DFT-r2SCAN gives a cobalt dopant on a nickel site (CoNi) in rhombohedral Ba3NiO4 (R-3c, #167) (site fraction 1/4) (remark: doubtful: the run may have ended in a false, metastable or unconverged electronic or spin state) an energy of substitution of -0.09 eV.